Calculated properties

Formula & System & Theory & Remark & Result \\
\hline
near-interfacial oxygen vacancy in the Al$_2$O$_3$/GaN(0001) system & Al$_2$O$_3$/GaN interface #1 (Ga-polar, (0001)), 3.1 Å on the amorphous Al$_2$O$_3$ side, bonded to 3 Al & HSE06 & one site in one model; a metastable level; not converged with the cell's size; a lower structure may be missing; this method missed its lab check & +2/+1 CTL relative to the GaN VBM 2.88 eV; depth of the (+2/+1) level below the GaN conduction band minimum 0.33 eV; +2/+1 trap level above the valence band edge of amorphous Al$_2$O$_3$ 3.63 eV; trap level (+2/+1) below E$_C$ of a-Al$_2$O$_3$ 1.81 eV \\
N vacancy close to the Si$_3$N$_4$/GaN interface for the two polar orientations of GaN & 3.9 Å into GaN from interface 1, Ga-polarity (0001) face of GaN touching Si$_3$N$_4$, 4 bonds to Ga & r2SCAN & one site in one model; one charge is only metastable; the same calculation in HSE06 missed its lab check & +3/+2 CTL relative to the GaN VBM -0.06 eV; +3/+1 CTL relative to the GaN VBM -0.08 eV; +2/+1 CTL relative to the GaN VBM -0.09 eV; 0/-1 CTL relative to the GaN VBM 2.51 eV \\
O vacancy close to the SiO$_2$/GaN interface for the two polar orientations of GaN & SiO$_2$/GaN interface #1 (Ga-polar, (0001)), 3.6 Å on the amorphous SiO$_2$ side, bonded to 2 Si & TASK & one site in one model; a metastable level in HSE06; a nearby site is lower; a lower state of another sort isn't counted; not converged with the cell's size; the same calculation in HSE06 missed its lab check & +2/+1 CTL relative to the GaN VBM 2.39 eV \\
near-interface H interstitial at coherently strained Al$_{0.25}$Ga$_{0.75}$N on GaN(0001) & 2.5 Å into the Al0.25Ga0.75N from interface 1, the Ga face, (0001), of GaN against Al0.25Ga0.75N, bonded to 1 N at charge +1, bonded to 3 Ga at charge -1 & HISS & one site in one model; a metastable level in HSE06; the same calculation in HSE06 missed its lab check & 0/-1 CTL relative to the GaN VBM 2.33 eV \\